Simulation summary

1. amorphous InGaZnO4 of low density (5.53 g/cm³), O atom (bonded to 1 In, 1 Ga and 2 Zn; 3.21 Å from the defect) at an O vacancy holding one H (charge +1; as H on metal; the missing O was bonded to 3 Ga and 1 Zn; nearest metals Ga at 2.1 Å, Zn at 2.2 Å, Ga at 2.4 Å, Ga at 2.5 Å and Ga at 3.1 Å): DFT-r2SCAN (remark: such values missed their lab check; a learned potential made the glass; the structure isn't a minimum in HSE06) C_Q (e²qQ/h) of ¹⁷O 2.03 MHz, quadrupolar asymmetry parameter ηQ 0.34